First-principles data

Calculations on gaseous ZrCp(OH)2⁺ (singlet, cation of: (cyclopentadienyl)dihydroxozirconium) with ωB97X-D3(BJ) yield a Hirshfeld charge on the Zr atom of 1.00 e, a Hirshfeld charge on the cyclopentadienyl ligand of 0.26 e and a Hirshfeld charge on each hydroxo ligand of -0.13 e.